| Compound | Symmetry | Functional | V/N [A^3/atom] |
|---|---|---|---|
| Li2CdSiSe4 | Pmn21, orthorhombic | r²SCAN+rVV10 | 23.7 |